Computed values

Zr-Ti-Zn-In compound ZrTi2ZnIn2 in I4/mmm, tetragonal by DFT (r2SCAN) => volumetric mass density 7.123 g/cc, mean NN distance 2.909 Å, lattice parameter along the a axis 4.242 Å, c 24.98 Å, avg. distance from Zr to its 12 NNs 2.976 Å, avg. distance from Ti to its 12 NNs 2.986 Å
Ca4N2ClI in P-6m2, -1% uniaxial strain along [11-20] by DFT (r2SCAN) => calculated smallest direct gap 2.838 eV
Fe-Cu-Zn compound FeCuZn6 in P4/mmm, tetragonal by DFT (LDA) (remark: not the ground state) => density of states within about 0.2 eV of the Fermi energy 0.478 states/eV per atom, spin polarization ratio near the Fermi energy -38.21 %, largest single-site spin moment (m_max) 1.787 μB
Ag2PbBr4 (silver lead bromide) in C2/m, monoclinic by rev-vdW-DF2 => calculated E_g 2.25 eV
AgBiSF2 in Cmcm, orthorhombic by DFT (r2SCAN) => harmonic average of the effective mass of holes over crystal directions 1.528 m_0
Y-Ru compound YRu in P6_3/mmc, hexagonal by DFT (r2SCAN) => atomic volume 23.0 Å³ per atom
LiCd2GaS4 (lithium cadmium gallium sulfide) in I-42m, tetragonal by HSE03 (remark: without LO-TO splitting) => highest phonon wavenumber at q = 0 (without LO–TO splitting) 339 cm-1
β-MoGe2, +3% shear deformation between [001] and [100] by PET-MAD-S 1.6 (machine-learned potential) => lowest optical-branch frequency at the BZ center (negative for an imaginary mode) 178.0 cm-1
ZrSe in P4/nmm, on the lattice of ZrS by hybrid DFT (HSE06) (remark: without LO-TO splitting) => highest phonon wavenumber at q = 0 (without LO–TO splitting) 257 cm-1
Y-Hf-Ga compound Y2HfGa5 in I4mm, tetragonal by LDA (VWN) => density of states within about 0.2 eV of the Fermi energy 0.492 states/eV per atom
TiO (titanium oxide) in P-62m, hexagonal, -1.6% (10-10) biaxial strain by GFN1-xTB (tight binding) => lowest optical-branch frequency at the BZ center (negative for an imaginary mode) 165.9 cm-1
La-Au-Ag-Al compound LaAu2AgAl2 in P-3m1, trigonal by DFT (r2SCAN) => density of states within about 0.2 eV of the Fermi energy 0.465 states/eV per atom, directionally averaged bare plasma frequency 5.135 eV, free-carrier plasma energy in the ab plane 5.857 eV, c-axis Drude plasma frequency 3.240 eV, product of resistivity and electron mean free path, averaged over directions 13.50 10⁻¹⁶ Ω m², ρλ figure of merit for basal-plane transport 10.67 10⁻¹⁶ Ω m²